Calculated properties

Formula & Theory & Remark & Diffusion barrier of the Cu_AlV_Al pair along [1-10] [eV] & Diffusion barrier of the Cu_AlV_Al pair along [11-3] [eV] & Activation energy for migration of the Cu interstitial or interstitialcy along [1-10] [eV] \\
\hline
Cu diffusion along the Σ11 (332)[1-10] symmetric tilt grain boundary in fcc Al & GGA-PBEsol & the same calculation in r2SCAN missed its lab check & 0.52 & 0.93 & 0.58 \\